First-principles data

r²SCAN predicts that an O atom (bonded to 2 In and 1 Ga; 3.48 Å from the defect) at interstitial H (charge -1; as a hydroxyl; nearest metals Zn at 2.6 Å, In at 2.7 Å, Ga at 3.4 Å, Ga at 3.5 Å and Zn at 3.6 Å) in low-density amorphous InGaZnO<sub>4</sub> (5.24 g/cm³) (remark: not checked against measurements; a learned potential made the glass; metals trap two of the electrons, and in HSE06 such forms are almost never as stable as charge +1; includes a lasting rearrangement of the glass; without the cell's charged background, about 0.2 eV higher per unit of positive charge; with the core hole its sign may differ) has an initial-state O 1s binding-energy shift (relative to its element's mean in the defect-free film) of 0.08 eV and an initial-state O 1s binding-energy shift (relative to the same atom without the defect) of 0.20 eV.
r²SCAN gives an O atom (bonded to 4 In; 3.61 Å from the defect) at interstitial H (charge -1; as a hydroxyl; nearest metals Ga at 2.4 Å, Ga at 2.5 Å, Zn at 2.5 Å, In at 2.7 Å and In at 2.7 Å) in amorphous In-Ga-Zn oxide (In:Ga:Zn = 3:2:1) (remark: not checked against measurements; a learned potential made the glass; it may ionize in a larger cell; metals trap two of the electrons, and in HSE06 such forms are almost never as stable as charge +1; without the cell's charged background, about 0.2 eV higher per unit of positive charge; with the core hole its sign may differ) an initial-state O 1s binding-energy shift (relative to its element's mean in the defect-free film) of -0.33 eV and an initial-state O 1s binding-energy shift (relative to the same atom without the defect) of -0.15 eV.
r²SCAN predicts that an O atom (bonded to 3 Ga and 1 Zn; 3.95 Å from the defect) at an O vacancy (charge 0; the missing O was bonded to 3 Ga; nearest metals Ga at 1.5 Å, Ga at 1.6 Å, Ga at 2.3 Å, Ga at 3.4 Å and Ga at 3.4 Å) in amorphous Ga-Zn oxide (Ga:Zn = 5:1) (remark: not checked against measurements; a learned potential made the glass; with the core hole its sign may differ) has an initial-state O 1s binding-energy shift (relative to its element's mean in the defect-free film) of -0.11 eV and an initial-state O 1s binding-energy shift (relative to the same atom without the defect) of -0.05 eV.
r²SCAN gives an O atom (bonded to 3 In and 1 Ga; 2.65 Å from the defect) at an O vacancy holding one H (charge -1; as H on metal; the missing O was bonded to 2 In and 1 Ga; nearest metals In at 1.6 Å, Ga at 1.8 Å, In at 2.2 Å, In at 3.5 Å and In at 3.5 Å) in amorphous InGaO_x (In/Ga = 2/1) (remark: not checked against measurements; a learned potential made the glass; it may ionize in a larger cell; metals trap two of the electrons, and in HSE06 such forms are almost never as stable as charge +1; without the cell's charged background, about 0.2 eV higher per unit of positive charge; with the core hole its sign may differ) an initial-state O 1s binding-energy shift (relative to its element's mean in the defect-free film) of -0.28 eV and an initial-state O 1s binding-energy shift (relative to the same atom without the defect) of -0.24 eV.
r²SCAN predicts that an O atom (bonded to 2 Ga and 1 Zn; to 2 Ga and 2 Zn without the defect; 3.03 Å from the defect) at an O vacancy (charge +2; the missing O was bonded to 1 Ga and 3 Zn; nearest metals Ga at 2.1 Å, Zn at 2.7 Å, Zn at 2.8 Å, Zn at 2.9 Å and Ga at 3.2 Å) in amorphous GaZnO_x (Ga/Zn = 1/1) (remark: not checked against measurements; a learned potential made the glass; includes a lasting rearrangement of the glass; without the cell's charged background, about 0.2 eV higher per unit of positive charge; with the core hole its sign may differ) has an initial-state O 1s binding-energy shift (relative to its element's mean in the defect-free film) of -0.13 eV and an initial-state O 1s binding-energy shift (relative to the same atom without the defect) of -0.33 eV.
r²SCAN gives an O atom (bonded to 1 Ga and 3 Zn; 2.47 Å from the defect) at an O vacancy (charge 0; the missing O was bonded to 2 Ga and 1 Zn; nearest metals Zn at 1.6 Å, Ga at 1.7 Å, Ga at 2.4 Å, Ga at 3.1 Å and Ga at 3.2 Å) in amorphous GaZnO_x (Ga/Zn = 2/1) (remark: not checked against measurements; a learned potential made the glass; with the core hole its sign may differ) an initial-state O 1s binding-energy shift (relative to its element's mean in the defect-free film) of 0.59 eV and an initial-state O 1s binding-energy shift (relative to the same atom without the defect) of 0.45 eV.
r²SCAN predicts that an O atom (bonded to 1 Ga and 2 Zn; 3.90 Å from the defect) at interstitial H (charge +1; as a hydroxyl; nearest metals Ga at 2.4 Å, Ga at 2.5 Å, Zn at 2.8 Å, In at 3.4 Å and Zn at 3.5 Å) in amorphous multicomponent oxide with In, Ga and Zn cations in a mole ratio of 1:3:6 (remark: not checked against measurements; a learned potential made the glass; without the cell's charged background, about 0.2 eV higher per unit of positive charge; with the core hole its sign may differ) has an initial-state O 1s binding-energy shift (relative to its element's mean in the defect-free film) of 0.05 eV and an initial-state O 1s binding-energy shift (relative to the same atom without the defect) of 0.19 eV.
r²SCAN gives an O atom (bonded to 2 Ga and 1 Zn; 2.98 Å from the defect) at interstitial H (charge +1; as a hydroxyl; nearest metals In at 2.7 Å, In at 2.8 Å, Zn at 2.8 Å, Zn at 2.8 Å and Ga at 3.1 Å) in amorphous multicomponent oxide with In, Ga and Zn cations in a mole ratio of 2:1:3 (remark: not checked against measurements; a learned potential made the glass; includes a lasting rearrangement of the glass; without the cell's charged background, about 0.2 eV higher per unit of positive charge; with the core hole its sign may differ) an initial-state O 1s binding-energy shift (relative to its element's mean in the defect-free film) of 0.31 eV and an initial-state O 1s binding-energy shift (relative to the same atom without the defect) of 0.08 eV.
r²SCAN gives an O atom (bonded to 1 In and 2 Ga; 3.73 Å from the defect) at interstitial H (charge -1; as a hydroxyl; nearest metals Ga at 2.4 Å, Ga at 2.5 Å, Ga at 2.8 Å, In at 2.9 Å and In at 3.2 Å) in amorphous InGaO_x (In/Ga = 1/2) (remark: not checked against measurements; a learned potential made the glass; metals trap two of the electrons, and in HSE06 such forms are almost never as stable as charge +1; includes a lasting rearrangement of the glass; without the cell's charged background, about 0.2 eV higher per unit of positive charge; with the core hole its sign may differ) an initial-state O 1s binding-energy shift (relative to its element's mean in the defect-free film) of -0.43 eV and an initial-state O 1s binding-energy shift (relative to the same atom without the defect) of -0.04 eV.
r²SCAN gives an O atom (bonded to 2 In and 2 Ga; 2.78 Å from the defect) at interstitial H (charge -1; as H on metal; nearest metals Zn at 1.6 Å, In at 2.6 Å, Zn at 2.7 Å, Ga at 3.1 Å and Zn at 3.1 Å) in amorphous multicomponent oxide with In, Ga and Zn cations in a mole ratio of 5:1:6 (remark: not checked against measurements; a learned potential made the glass; usually not the lowest form at this charge; includes a lasting rearrangement of the glass; without the cell's charged background, about 0.2 eV higher per unit of positive charge; with the core hole its sign may differ) an initial-state O 1s binding-energy shift (relative to its element's mean in the defect-free film) of 0.71 eV and an initial-state O 1s binding-energy shift (relative to the same atom without the defect) of -0.22 eV.
r²SCAN predicts that an O atom (bonded to 1 In and 2 Ga; 2.94 Å from the defect) at an O vacancy holding two H (charge +2; as one H on metal and a hydroxyl; the missing O was bonded to 1 Ga and 2 Zn; nearest metals Ga at 1.9 Å, Zn at 2.0 Å, Zn at 2.5 Å, Ga at 3.3 Å and Zn at 3.4 Å) in amorphous multicomponent oxide with In, Ga and Zn cations in a mole ratio of 1:1:2 (remark: not checked against measurements; a learned potential made the glass; without the cell's charged background, about 0.2 eV higher per unit of positive charge; with the core hole its sign may differ) has an initial-state O 1s binding-energy shift (relative to its element's mean in the defect-free film) of 0.71 eV and an initial-state O 1s binding-energy shift (relative to the same atom without the defect) of 0.20 eV.
r²SCAN gives an O atom (bonded to 4 Ga; 2.80 Å from the defect) at interstitial H (charge -1; as a hydroxyl; nearest metals Ga at 2.3 Å, Ga at 2.7 Å, Ga at 2.7 Å, Ga at 2.7 Å and In at 2.8 Å) in amorphous In-Ga oxide (In:Ga = 1:5) (remark: not checked against measurements; a learned potential made the glass; metals trap two of the electrons, and in HSE06 such forms are almost never as stable as charge +1; includes a lasting rearrangement of the glass; without the cell's charged background, about 0.2 eV higher per unit of positive charge; with the core hole its sign may differ) an initial-state O 1s binding-energy shift (relative to its element's mean in the defect-free film) of 0.29 eV and an initial-state O 1s binding-energy shift (relative to the same atom without the defect) of -0.06 eV.